tantalum diffusion along the coincidence-site-lattice interface between rhodium (111) and titanium-terminated TiN(111) (surface cell ratio 16:13, misorientation 13.9°, ε1 = -0.4% and ε2 = -0.4% in TiN) was studied in r2SCAN meta-GGA (remark: this method missed its lab check; an idealized interface; metastable, as the host can rebuild around the defect), where its energy difference between the substitutional Ta–vacancy pair on Rh sites and the most stable state of Ta there equals 1.29 eV.